MoOCl4 adsorbed on α-cristobalite SiO2(101) with 4.9 single silanols per nm² (1.63 nm² cell) was studied in r2SCAN+rVV10, where its difference in cell dipole moment, after minus before adsorption (positive if its positive end points outward) equals -0.24 e Å, its ZPE correction to the adsorption energy equals 0.03 eV and its harmonic-limit adsorption entropy at 250 °C, 1 bar equals -180 J/(mol K).